Compound, Space group, Case, Functional, Average bond length from Sn to its 2 closest atoms [Å], Average bond length from Pb to its 2 closest atoms [Å]
Sn2Pb2S2SeTe, Pm, (4+4) SL, PBEsol, 2.745, 2.917